Simulation summary

HLE17 gives CaFe3O5 (calcium iron oxide) in Cmcm a magnetic moment of 1.56 μ_B/atom. HSE06 gives the neutral F vacancy (VF) (site 4 of 6) in K2AsHF6 in P1 (30-atom cell, from the pure elements) a defect formation enthalpy ΔH_f of 5.40 eV. r²SCAN predicts that a (010) film of MgCoGa2 (about 7 Å thick (on the ordered crystal's own axes)) has a density of states within about 0.2 eV of the Fermi energy of 0.593 states/eV per atom. MACE-MPA-0 (machine-learned potential) predicts that vanadium incorporated on the Cr sublattice in CrWN2 (chromium tungsten nitride) in Cm (1 in 8) has an energy of substitution of -1.25 eV. PBEsol gives the (010) surface of Pb2CdSe2Te in Immm (12.1 Å film) an IP of 4.28 eV. PBEsol predicts that MgV2Ga4 intermetallic in I4/mmm has a density of states within about 0.4 eV of the Fermi energy of 0.575 states/eV per atom. r2SCAN+rVV10 gives Al incorporated on the In sublattice (AlIn) (site 3 of 3) in Sc4In3N7 (scandium indium nitride) in Imm2 (1 in 6) an energy of substitution of -2.38 eV. optB88-vdW predicts that a Sr2MnO3F(100) slab in P4/nmm (7.6 Å film) (remark: not the ground state) has a largest local spin magnetic moment μ_spin of 3.528 μB. r²SCAN predicts that the neutral vanadium vacancy (Vac_{V}) in Nb6VPt intermetallic in I4/mmm (32-atom cell) has a mean outward displacement of first-shell atoms from the defect site of -0.025 angstrom and a largest displacement of a host atom of 0.033 angstrom. optB88-vdW gives AuCuSn2 intermetallic in P3m1 a density of states within about 0.4 eV of the Fermi energy of 0.347 states/eV per atom. vdW-DF3-opt1 gives Ti3Rh intermetallic in Cmcm (remark: doubtful: it includes the strain energy of another functional's geometry) a formation energy of -0.46 eV per atom. rMS-RPBEl predicts that a neutral Cs vacancy (site 1 of 2) in Cs2Sn2O3 in R-3m (28-atom cell, from the pure elements) (remark: doubtful: it includes the strain energy of another functional's geometry) has a defect formation enthalpy ΔH_f of 2.26 eV. r²SCAN predicts that Mo incorporated on the W sublattice (MoW) in W2C (tungsten carbide) in Pbcn (1 in 16) has a density of states within about 0.4 eV of the Fermi energy of 0.465 states/eV per atom. PBEsol gives a (101)-oriented surface of Cu2ZnI4 (copper zinc iodide) in I-42m (5.3 Å film) an IP of 5.31 eV. r²SCAN gives the (100) surface of Ba3SiCl2 in Immm (7.0 Å film) a WF of 1.87 eV. r²SCAN predicts that a neutral Zn-on-Ag antisite (ZnAg) (site 1 of 6) in BaAg10Zn2 intermetallic in P-1 (26-atom cell) has a density of states within about 0.4 eV of the Fermi energy of 0.313 states/eV per atom. r2SCAN+D3(BJ) gives In incorporated on the Ge sublattice (InGe) (4-fold site) in titanite-type CaGe2O5 in C2/c (1 in 8) a total spin moment per cell of 1 μB and a largest local spin magnetic moment μ_spin of 0.253 μB. r2SCAN-L gives Pb incorporated on the Sb sublattice (PbSb) (4-fold site) in LaCu2Sb2 (lanthanum copper antimonide) in Cmme (1 in 12) a density of states within about 0.4 eV of the Fermi energy of 0.289 states/eV per atom. HSE06 gives a neutral N-on-P antisite (next to 4 Ga) in Ga3Al2N2P3 in I-4m2 (50-atom cell, from the pure elements) a defect formation enthalpy ΔH_f of 0.10 eV. HSE06+D3(BJ) gives rhombohedral BiI3 in R-3 a G_Hill of 8.57 GPa, a Young's modulus E in the Hill approximation of 21.61 GPa, a single-crystal elastic constant C11 of 30.25 GPa, a single-crystal elastic constant C12 of 9.62 GPa, a single-crystal elastic constant C13 of 8.13 GPa and a single-crystal elastic constant C33 of 24.13 GPa. r2SCAN+D3(BJ) predicts that a neutral native La interstitial (La_{i}) in La2RhBi4 intermetallic in P-4m2 (28-atom cell) has a density of states within about 0.4 eV of the Fermi energy of 0.539 states/eV per atom. r²SCAN predicts that a (100)-oriented surface of CrRh2Co intermetallic in I4/mmm (3.7 Å film) has a surface energy σ of 2.28 J/m2. PBEsol gives ZrRuSi in Cc a density of states within about 0.4 eV of the Fermi energy of 0.413 states/eV per atom. LDA predicts that the neutral O vacancy (VO) in MnO (manganese oxide) in R-3m (under -3.6% of biaxial strain in the (0001) plane, 28-atom cell) has a total spin moment per cell of 0.000 μB and a largest local spin magnetic moment μ_spin of 4.554 μB. r²SCAN gives Zn incorporated on the In sublattice (ZnIn) in Pd3InSn2 intermetallic in C2/m (1 in 6) a lattice constant a of 7.079 angstrom, a unit-cell parameter b of 12.10 angstrom, a c of 5.587 angstrom, a ⟨d_NN⟩ (dopant site, 6-fold coordination) of 2.625 angstrom and a volumetric strain based on volume per atom of -1.064 %. LDA predicts that Mg8In3 intermetallic in C2/m has a density of states within about 0.4 eV of the Fermi energy of 0.401 states/eV per atom. r2SCAN+SOC predicts that the neutral Pt vacancy (VPt) in Rh3PtAl4 intermetallic in P4/mmm (32-atom cell, from the pure elements) has a defect formation enthalpy ΔH_f of 1.49 eV. r²SCAN gives I incorporated on the Po sublattice (IPo) in K3TaSe2Po2 in Fmm2 (1 in 8) a total spin moment per cell of 1 μB and a largest local spin magnetic moment μ_spin of 0.547 μB. HSE06 gives ordered Cu2Si0.5Ge0.5Se3 in Cm a crystal density of 5.351 g cm⁻³, an average nearest-neighbor distance of 2.342 angstrom, a lattice constant a of 6.803 angstrom, a unit-cell parameter b of 11.71 angstrom, a c of 6.454 angstrom and a lattice parameter β (conventional cell) of 90.25 degrees. LDA gives Cu substituting for Zn in CdZnSeTe in Pmn21 (1 in 8) a computed widest band gap in the vicinity of the Fermi level of 0.358 eV and a computed E_gap (HOMO-LUMO) of 0.000 eV. vdW-DF3-opt2 gives a (110)-oriented surface of CoPt2Ge4 (cobalt platinum germanide) in C2/m (9.5 Å film) a WF of 4.85 eV. mBEEF gives the (100) surface of Zr2AgAl in I4/mmm (6.4 Å film) a computed bandgap of 0.00 eV.